Computed values

Task: estimate the r²SCAN result for a near-interface V_Ge at SiO₂/relaxed Si₀.₂₅Ge₀.₇₅(001) (4.7 angstroms inside the Si₀.₂₅Ge₀.₇₅ from interface 2, at a site with 3 Ge and 1 Si bonds) (remark: one site in one model; one charge is only metastable; includes a wider rearrangement of the stack; not converged with the cell's size; the same calculation in HSE06 missed its lab check).
Answer: 0/-1 CTL relative to the Si₀.₂₅Ge₀.₇₅ VBM -0.01 eV and -3/-4 CTL relative to the Si₀.₂₅Ge₀.₇₅ VBM 0.91 eV